DFT results

amorphous indium zinc oxide with an atomic In:Zn ratio of 1:3, O atom (bonded to 3 Zn; 3.81 Å from the defect) at interstitial H (charge -1; as H on metal; nearest metals Zn at 1.7 Å, In at 1.9 Å, Zn at 2.6 Å, Zn at 2.8 Å and Zn at 3.2 Å) by DFT-r2SCAN (remark: not checked against measurements; a learned potential made the glass; usually not the lowest form at this charge; without the cell's charged background, about 0.2 eV higher per unit of positive charge; with the core hole its sign may differ) -> ΔEB(O 1s, initial state) with respect to the pristine-film O average -0.63 eV, defect-induced initial-state shift in the O 1s binding energy of the same atom -0.13 eV
hydroxyl-covered (0001) face of alpha-Al2O3 with 15.3 bridged OH groups/nm², band of the C-C stretch of CH bonded to two C and Hf (mixed with the bend of CH bonded to two C and Hf; the highest in wavenumber of 4 such; one mode per cell) at the reacting site after the step O-H* + Hf(MeCp)2Me(OMe) → O-Hf(MeCp)2(OMe)* + CH4, A_cell = 1.4 nm² by DFT-PBEsol (remark: such values missed their lab check in r2SCAN+rVV10; the product may have lower forms) -> harmonic wavenumber 1497 cm^-1